Crystal	Space group	System	Theory	Remark	Result	measured
uranium diantimonide (USb$_{2}$)	P4/nmm	+0.5% uniaxial strain along [110]	r2SCAN meta-GGA	-	total magnetic moment per atom 0.00 Bohr magnetons per atom	-
MnCo$_{4}$Ni	P2/m	on the lattice of MnCo4Pd	vdW-DF-cx	-	density of electronic states g(E) within roughly 0.2 eV on either side of the Fermi level 1.003 states/eV per atom; spin polarization near the Fermi level -58.95 %; highest spin moment of any atom 3.241 μB	-
Zr$_{2}$CdN	Cmcm	-	MACE-MPA-0 (machine-learned potential)	-	formation energy per atom -0.98 eV per atom	-
Pt$_{2}$PdNi$_{4}$	C2/m	spins ferromagnetic	BEEF-vdW	-	density of electronic states g(E) within roughly 0.4 eV on either side of the Fermi level 1.409 states/eV per atom; spin polarization near the Fermi level -53.98 %; highest spin moment of any atom 0.736 μB	-
Ni$_{6}$InGaN	P4/nmm	-	SCAN+rVV10	doubtful: it includes the strain energy of another functional's geometry	relative energy vs. F$\bar{4}$3m ordering -19.93 meV atom⁻¹	-
Y$_{6}$P$_{2}$SbAs$_{3}$	Cm	-	r2SCAN+D3(BJ)-ATM	doubtful: it includes the strain energy of another functional's geometry	formation energy per atom -1.78 eV per atom	-
Ti$_{3}$Ru$_{2}$Ga$_{3}$	P$\bar{6}$2m	-	MACE-MPA-0 (machine-learned potential)	-	K$_{0}$ 128 GPa	-
Be$_{2}$CuInTe$_{4}$	I$\bar{4}$2m	-	r2SCAN meta-GGA	-	elastic stiffness coefficient c$_{13}$ 41.09 GPa; elastic stiffness coefficient c$_{33}$ 82.25 GPa; elastic stiffness coefficient c$_{44}$ 37.66 GPa; VRH Poisson's ratio 0.272; longitudinal wave velocity of the polycrystalline aggregate 4.095 km/s; aggregate shear-wave velocity V$_{S}$ 2.291 km/s	-
Ge$_{5}$Si$_{8}$C	R3m	-	DFT (PBEsol)	-	density of electronic states g(E) within roughly 0.4 eV on either side of the Fermi level 0.086 states/eV per atom	-
TeS	P1	at 1 GPa	vdW-DF3-opt1	-	calculated bandgap 0.48 eV	-
SnGeSTe	Pm	+3% uniaxial strain along [010], other dimensions held	r2SCAN0	-	calculated E$_{g}$^dir 1.751 eV	-
ReNi$_{2}$Pd$_{2}$Cu$_{3}$	P4mm	-	DFT (PBEsol)	-	total magnetic moment per atom 0.19 Bohr magnetons per atom	-
Au6NiBi	P4/mmm	-	r2SCAN meta-GGA	without LO-TO splitting	highest Γ-point phonon frequency 152 cm-1	-
LaZrNi$_{2}$Ge$_{2}$	P$\bar{3}$m1	-	HSE06 hybrid DFT	-	calculated bandgap 0.00 eV	-
Ti$_{2}$InN	R3m	-3% biaxial strain in the (11-20) plane	r2SCAN meta-GGA	-	lattice parameter c 20.57 Å; ρ 6.752 g/cc; average nearest-neighbor distance 2.258 Å; min. In–1NN distance 2.902 Å; maximum first-shell bond length around indium 3.130 Å; relative change in the (11$\bar{2}$0) interplanar spacing 2.182 %	unstrained Ti2InN (hexagonal, P63/mmc): density 6.54 g/cm³ (X-ray density)
W5Al2C3	R-3m	-1.5% biaxial strain in the (11-20) plane	r2SCAN meta-GGA	-	density of electronic states g(E) within roughly 0.2 eV on either side of the Fermi level 0.590 states/eV per atom; strain energy per atom 8.522 meV atom⁻¹; ⟨σ$_{∥}$⟩ (tension positive) -6.931 GPa	-
wurtzite cadmium selenide	-	+4.5% shear strain between [0001] and [11-20]	EV93	-	calculated E$_{g}$^dir 1.217 eV	unstrained CdSe (wurtzite, P63mc): band gap 1.75 eV (298 K)
V$_{5}$W$_{2}$	R$\bar{3}$m	-	PET-MAD-S 1.6 (machine-learned potential)	-	K$_{0}$ 167 GPa	-
magnesium metagermanate (MgGeO$_{3}$)	P2$_{1}$/m	at 1 GPa	OFR2	-	electron effective mass 0.37 mₑ	-
Ta$_{3}$Ru	P4/mmm	-	PBEsol+DMFT	-	max. long-lived d moment (PM state) 0.056 μB; largest unscreened (instantaneous) d-shell local moment 1.506 μB; effective mass enhancement 1.035	-
W$_{2}$RuCo$_{5}$	Amm2	+3% uniaxial strain along [010]	PET-OMat-S (machine-learned potential)	-	atomic volume 12.2 A^3/atom	-
TiWMn$_{4}$	P$\bar{3}$m1	-	AM05	doubtful: it includes the strain energy of another functional's geometry	formation energy per atom -0.23 eV per atom	-
MnRhCoAl	P$\bar{4}$3m	-	HSE06 hybrid DFT	doubtful: it includes the strain energy of another functional's geometry	relative energy vs. F$\bar{4}$3m ordering -0.140 meV atom⁻¹	-
TaTi$_{2}$S$_{2}$Se$_{4}$	P3m1	-	HSE06+D3(BJ)	-	density of electronic states g(E) within roughly 0.2 eV on either side of the Fermi level 0.200 states/eV per atom	-